* Sb4BNAs4 (space group I-4): DFT-r2SCAN density 5.971 g/cm³, mean distance to the nearest neighbour 2.148 Å, lattice constant a 7.839 Å, lattice constant c 7.346 Å, mean distance from the B site to its 4 nearest neighbours 2.069 Å
* LiAgPb2Br6 (space group R3): DFT-r2SCAN density 5.400 g/cm³, mean distance to the nearest neighbour 2.812 Å, lattice constant a 7.398 Å, lattice constant c 19.63 Å, mean distance from the Br site to its 4 nearest neighbours 2.945 Å